DFT results

With GGA-PBEsol, we obtain for Ge$_5$Si$_7$ in P3m1 ([1$\bar{1}$00] axis strained uniaxially by +1%) an energy relative to the unstrained cell of 1.000 meV/atom and a uniaxial stress, positive in tension of 1.490 GPa.
Calculations on a sheet of SnPtSe4 (-3% biaxial strain in its plane) with GGA-PBE yield an energy relative to the unstrained cell of 20.45 meV/atom and a mean in-plane stress, positive in tension of -2.736 N/m.